Q: What does DFT-PBEsol give for the band of the O-H stretch of weakly hydrogen-bonded OH bonded to Si (one mode per cell) at the reacting site after the step O-HfI3* + H → O-HfI2* + HI (earlier: HfI4 binds at O-H and loses I as HI) on α-cristobalite SiO2(101) with 4.9 single silanols per nm² (1.6 nm² cell) (remark: the product may have lower forms)?
A: The avg. bond length (stretching bonds) is 0.989 Å.